Calculated properties

vdW-DF2 gives atomic O adsorbed on bare θ-TaN(0001), ending in Ta (θ = 1.12 nm⁻²) (remark: the surface is metastable, as it has a lower form) a shortest bond from adsorbate O to surface Ta of 2.09 Å.

vdW-DF2 predicts that adsorbed methanol on the bare (110) surface of tantalum (adsorbed without dissociation, 0.81/nm²) (remark: at best metastable, as a reacted form is lower in r2SCAN+rVV10) has a shortest bond from adsorbate O to surface Ta of 2.51 Å.